Simulation summary

crystal	symmetry	system	method	result
Ac1 Cs1 Se2	P63/mmc	+1.6% equibiaxial strain in (11-20), other strain components zero	DFT (r2SCAN)	⟨dNN⟩ 3.305 Å; shortest Cs nearest-neighbour distance 3.747 Å; d_max from Cs to its first coordination shell 3.759 Å
MgZnHgCl6	Cm	-	r²SCAN+rVV10	conduction-band effective mass 0.58 mₑ
Y2O	P63mc	-	DFT (PBEsol)	lowest Γ-point phonon frequency excluding acoustic modes (imaginary reported as negative) 33.27 cm^-1
Al2 Ca2 S5	Ima2	-	hybrid DFT (HSE06)	formation energy per atom -1.63 eV/atom